## SnS-type SiGeSeTe monolayer with Si and Se on top and Ge and Te on the bottom, coherent reversal path at constant lattice
LDA results
remark: not checked against measurements; the gap closes away from the polar form, so it's sensitive to the k-mesh
switching barrier: 67.97 meV per 4-atom cell